DFT results

| Formula | System | Theory | Remark | Result |
|---|---|---|---|---|
| the reaction Ru(PF3)* → Ru* + PF3* on Ru(0001) precovered with 9.8 O per nm² | 1.02 nm² cell | rev-vdW-DF2 | this method missed its lab check on clean surfaces' barriers; the barrier may be too high, as the path starts above the reactants' lowest state; the saddle has no imaginary mode on a rigid slab | activation barrier from the adsorbed reactant 1.21 eV |
| surface reaction SiF2_ads → SiF_ads + F_ads on Mo(110) with 14.3 × 10¹⁴ cm⁻² of preadsorbed Si | surface cell area 1.12 nm² | rev-vdW-DF2 | this method missed its lab check on clean surfaces' barriers; the saddle has no imaginary mode on a rigid slab | activation barrier from the adsorbed reactant 0.76 eV; reverse activation barrier from the separately adsorbed products 0.67 eV; energy of the transition state relative to the gas-phase reactant -0.89 eV; energy of the transition state less that on the clean surface, both relative to the gas 1.21 eV |